With GGA-PBEsol, we obtain for cubic Ti₂V [Fd3̄m] a formation energy per atom of 0.5 eV atom⁻¹.
With r2SCAN+D4, we obtain for tetragonal Ga₂In₃Sb₄As [I4̄m2] (remark: doubtful: it includes the strain energy of another functional's geometry) a formation energy per atom of -0.2 eV atom⁻¹.
With MACE-MPA-0 (machine-learned potential), we obtain for orthorhombic Pd₂CoTi₃Ge₃ [Amm2] a formation energy per atom of -0.7 eV atom⁻¹.
With r²SCAN, we obtain for trigonal W₃VC₂N₂ [P3m1] a formation energy per atom of -0.4 eV atom⁻¹.
With HSE, we obtain for TlSbP2S6 [P21] a formation energy per atom of -0.4 eV atom⁻¹.
Calculations on triclinic Hf₃In₂YC₅N [P1] with optPBE-vdW (remark: doubtful: it includes the strain energy of another functional's geometry) yield a formation energy per atom of -0.2 eV atom⁻¹.
With MACE-MPA-0 (machine-learned potential), we obtain for cubic ZnOsMnMo [F4̄3m] a formation energy per atom of 0.1 eV atom⁻¹.
With r²SCAN, we obtain for monoclinic Zn₈S₆TeSe [Pm] a formation energy per atom of -0.9 eV atom⁻¹.
With GGA-PBEsol, we obtain for Co2Pt3Ni2 [R3m] a formation energy per atom of 0.0 eV atom⁻¹.
Calculations on MgSc2Co [P4/mmm] with LDA yield a formation energy per atom of -0.3 eV atom⁻¹.
With optPBE-vdW, we obtain for Mg2Y3 [P4/mmm] a formation energy per atom of -0.1 eV atom⁻¹.
Calculations on trigonal Sn₄CGe₃ [P3m1] with LDA (remark: doubtful: it includes the strain energy of another functional's geometry) yield a formation energy per atom of 0.5 eV atom⁻¹.
Calculations on Sr2MgBr6 [C2/m] with r2SCAN+D3(BJ) yield a formation energy per atom of -2.3 eV atom⁻¹.
With GGA-PBEsol, we obtain for rhombohedral CdBa₂B₂O₆ [R3̄m] a formation energy per atom of -2.5 eV atom⁻¹.
Calculations on rhombohedral AgHfF₆ [R3̄] with LDA (remark: doubtful: it includes the strain energy of another functional's geometry) yield a formation energy per atom of -2.9 eV atom⁻¹.
With MACE-MPA-0 (machine-learned potential), we obtain for MgIr8 [I4/mmm] a formation energy per atom of -0.1 eV atom⁻¹.
With GGA-PBEsol, we obtain for rhombohedral InAg₂LiCl₆ [R3] a formation energy per atom of -1.0 eV atom⁻¹.
With MS-B86bl, we obtain for BaTa2Sb2O11 [Cm] (remark: doubtful: it includes the strain energy of another functional's geometry) a formation energy per atom of -2.0 eV atom⁻¹.
Calculations on monoclinic Cd₂AgCu₃Si₂Se₄Te₄ [C2] with LDA (remark: doubtful: it includes the strain energy of another functional's geometry) yield a formation energy per atom of -0.1 eV atom⁻¹.
Calculations on Ca3ScPt4 [P4/mmm] with HSE yield a formation energy per atom of -1.0 eV atom⁻¹.
With GGA-PBEsol, we obtain for paramelaconite (Cu₄O₃) (remark: doubtful: two programs disagree under PBEsol) a formation energy per atom of -0.5 eV atom⁻¹.
Calculations on orthorhombic Mo₅Ge [Cmmm] with BEEF-vdW yield a formation energy per atom of 0.0 eV atom⁻¹.
Calculations on tetragonal GaZn₃Au₄Ba₂ [P4̄m2] with MACE-MPA-0 (machine-learned potential) yield a formation energy per atom of -0.5 eV atom⁻¹.
With r2SCAN+SOC, we obtain for hexagonal AlZn₂Y [P6₃/mmc] a formation energy per atom of -0.4 eV atom⁻¹.
Calculations on orthorhombic Mg₂PbO₃ [Immm] with GGA-PBEsol yield a formation energy per atom of -2.1 eV atom⁻¹.
Calculations on tetragonal Ni₃Rh₂Fe₃Mn₂ [P4/mmm] with PET-OMat-S (machine-learned potential) yield a formation energy per atom of 0.0 eV atom⁻¹.
Calculations on orthorhombic MoTi₄Si₃ [Cmmm] with GGA-PBEsol yield a formation energy per atom of -0.6 eV atom⁻¹.
With vdW-DF3-opt1, we obtain for Cd2SeTe [P4/nmm] a formation energy per atom of -0.4 eV atom⁻¹.
With AM05, we obtain for orthorhombic Hf₄CO [Cmmm] (remark: doubtful: it includes the strain energy of another functional's geometry) a formation energy per atom of -1.3 eV atom⁻¹.
With optB88-vdW, we obtain for hexagonal Pd₂Ge₃ [P6₃/mmc] (remark: doubtful: it includes the strain energy of another functional's geometry) a formation energy per atom of -0.2 eV atom⁻¹.
Calculations on tetragonal PtMoTa₂ [P4/mmm] with r2SCAN+SOC yield a formation energy per atom of -0.4 eV atom⁻¹.
With LAK, we obtain for trigonal Al₃B₃N₄P₂ [P3m1] (remark: doubtful: it includes the strain energy of another functional's geometry) a formation energy per atom of -0.6 eV atom⁻¹.